Within DFT-r2SCAN, an O atom (bonded to 3 In; 3.16 Å from the defect) at interstitial H (charge -1; as H on metal; nearest metals Zn at 1.6 Å, Zn at 2.6 Å, Ga at 2.7 Å, Zn at 3.1 Å and In at 3.1 Å) in amorphous InGaZnO4 of low density (5.24 g/cm³) (remark: such values missed their lab check; a learned potential made the glass; usually not the lowest form at this charge) is found to have a ¹⁷O quadrupolar coupling constant C_Q of 4.85 MHz and a quadrupolar asymmetry of 0.52.
An O atom (bonded to 2 In and 1 Ga at 1.81 to 2.10 Å) in amorphous In-Ga-Zn-O (In:Ga:Zn = 1:1:2) (pristine structure from quench run 6) was studied in r²SCAN with semicore states (remark: such values missed their lab check; a learned potential made the glass), where its ¹⁷O quadrupolar coupling constant C_Q equals 4.40 MHz.
An O atom (bonded to 1 In and 3 Ga; to 3 Ga without the defect; 3.69 Å from the defect) at interstitial H (charge -1; as H on metal; nearest metals Ga at 1.6 Å, In at 1.9 Å, Ga at 2.7 Å, Zn at 3.1 Å and Ga at 3.2 Å) in amorphous In-Ga-Zn oxide (In:Ga:Zn = 2:2:1) was studied in DFT-r2SCAN (remark: such values missed their lab check; a learned potential made the glass; usually not the lowest form at this charge), where its ¹⁷O quadrupolar coupling constant C_Q equals 2.17 MHz and its quadrupolar asymmetry equals 0.69.
An O atom (bonded to 2 In and 1 Ga; 3.29 Å from the defect) at interstitial H (charge -1; as a hydroxyl; nearest metals Ga at 2.5 Å, In at 2.6 Å, In at 2.8 Å, In at 2.9 Å and In at 3.0 Å) in amorphous In-Ga oxide (In:Ga = 1:1) was studied in HSE06 on r²SCAN geometries (remark: such values missed their lab check; a learned potential made the glass; metals trap two of the electrons, and in HSE06 such forms are almost never as stable as charge +1; includes a lasting rearrangement of the glass), where its ¹⁷O quadrupolar coupling constant C_Q equals 4.78 MHz.